Simulation summary

Crystal, Symmetry, System, observed, Method, Calculated Eg [eV]
SrPb2Te3, "Immm, orthorhombic", -, -, HSE06, 1.7
TaNi3Si2, "C2/m, monoclinic", -, -, HISS, 0.0
Na2Mo2O7, "P-1, triclinic", -, -, HSE06, 4.8
ordered TiMnNiGa0.5Al0.5, "P-4m2, tetragonal", -, -, HSE06, 0.4
MgBe3Se4, "P-43m, cubic", under biaxial strain of -3% in the (001) plane, -, HSE06, 3.4
ZnSe, P63mc, -, "ZnSe (F-43m): band gap = 2.67 eV (300 K, direct)", r²SCAN, 1.9
ordered Mg2Sc3Hf0.5Zr0.5, "I4/mmm, tetragonal", under biaxial strain of -1% in the (001) plane, -, HSE06, 0.0
Li2CaPbCl6, "R3, rhombohedral", -, -, PBE0, 5.9